Calculated properties

Calculations on BaMg2RhZn (space group P4/mmm, No. 123) with r²SCAN yield a ρ × λ (worst axis) of 18.0 ×10⁻¹⁶ Ω m².
Calculations on Na3Sc2SbSe6 (space group C2/m) with r2SCAN + spin-orbit coupling yield an electronic band gap at the r2SCAN+SOC level of 1.88 eV.
With r²SCAN, we obtain for Gd2NpN4 (space group Pbam) an E(VB) − E(VB−1) in the spin channel of the valence-band maximum of 0.00 eV.
With r2SCAN+rVV10, we obtain for K3NbTe4 (space group I-43m, No. 217) a n(Te 5p) per atom summed over filled states of 4.7 and a DOS-weighted average of E − E_VBM over occupied Te 5p states of -1.48 eV.
Calculations on SrHfPt (space group P4/nmm, No. 129) with r²SCAN yield a small-sphere absorption in water over the 400–700 nm range of 22 μm²/μm³ and a small-sphere absorption in water over the 700–1350 nm range of 8.0 μm²/μm³.
Calculations on Y3Rh9Sn3Ge2 (space group P-62m, No. 189) with r²SCAN yield a n(Sn 5p) per atom summed over filled states of 2.6, an occupied Sn 5p band center relative to the Fermi level of -3.75 eV, a n(Ge 4s) per atom summed over filled states of 1.3, an occupied Ge 4s band center relative to the Fermi level of -10.13 eV, a n(Ge 4p) per atom summed over filled states of 2.7 and an occupied Ge 4p band center relative to the Fermi level of -4.38 eV.
With r2SCAN+rVV10, we obtain for Y4GaTeSe2 (space group P2/m) an E_f of -1.6 eV/atom.
Calculations on C15H14CuIN6O2 (space group P-1) with r2SCAN+rVV10 yield a n(N 2p) per atom summed over filled states of 2.6, a DOS-weighted average of E − E_VBM over occupied N 2p states of -6.01 eV, a n(H 1s) per atom summed over filled states of 0.6, a DOS-weighted average of E − E_VBM over occupied H 1s states of -6.90 eV, a n(I 5p) per atom summed over filled states of 5.6 and a DOS-weighted average of E − E_VBM over occupied I 5p states of -2.22 eV.
With r²SCAN, we obtain for YPd3Ag2 (space group Cmmm, No. 65) an ε_2^inter(0.5 eV) of 34, an ε_2^inter(0.75 eV) of 28, an ε_2^inter(1 eV) of 12, an ε_2^inter(1.25 eV) of 17, an ε_2^inter(1.5 eV) of 22 and an ε_2^inter(2 eV) of 15.
With r2SCAN+rVV10, we obtain for NaHgGaBr4 (space group C2/m, No. 12) an average Bader charge of Na of 0.88 e, an average Bader charge of Hg of 0.00 e, an average Bader charge of Ga of 1.40 e and an average Bader charge of Br of -0.57 e.
With r²SCAN, we obtain for NaSm(SeO3)(SeO4) (space group P21/c, No. 14) a Bader volume averaged over Na sites of 8.9 Å^3, a Bader volume averaged over Sm sites of 14.8 Å^3, a Bader volume averaged over Se sites of 12.0 Å^3 and a Bader volume averaged over O sites of 14.9 Å^3.
With r²SCAN, we obtain for TiNbFe2 (space group P4/mmm, No. 123) a μ_0M of 0.29 T and a degree of spin polarisation at the Fermi energy of 5 %.
Calculations on FeRuRhGe (space group F-43m, No. 216) with r²SCAN yield an ε_2^inter(3 eV) of 19 and an ε_2^inter(5 eV) of 8.2.
Calculations on CuPtTe4 (space group P2/m, No. 10) with r2SCAN+rVV10 yield an orbital-resolved DOS at E_F for Cu 3d (eV⁻¹ per Cu atom) of 0.35, an orbital-resolved DOS at E_F for Pt 5d (eV⁻¹ per Pt atom) of 0.14, an orbital-resolved DOS at E_F for Te 5s (eV⁻¹ per Te atom) of 0.015 and an orbital-resolved DOS at E_F for Te 5p (eV⁻¹ per Te atom) of 0.63.
With r²SCAN, we obtain for LaIr2B2 (space group Fddd, No. 70) a bare plasma frequency ω_pl of 3.68 eV, a root mean square (RMS) electron velocity on the Fermi surface of 4.37 ×10⁵ m/s, an electrical resistivity times electron MFP of 17.4 ×10⁻¹⁶ Ω m², a minimum plasma frequency of 2.95 eV, a largest principal plasma frequency of 4.47 eV and a product of resistivity and electron mean free path along the most favourable axis of 12.6 ×10⁻¹⁶ Ω m².
Calculations on CoGa2IrO8 (space group Cmmm) with r2SCAN+U yield an orbital-resolved DOS at E_F for Co 3d (eV⁻¹ per Co atom) of 0.058, an orbital-resolved DOS at E_F for Ga 4s (eV⁻¹ per Ga atom) of 0.002, an orbital-resolved DOS at E_F for Ga 4p (eV⁻¹ per Ga atom) of 0.017, an orbital-resolved DOS at E_F for Ir 5d (eV⁻¹ per Ir atom) of 1.22 and an orbital-resolved DOS at E_F for O 2p (eV⁻¹ per O atom) of 0.22.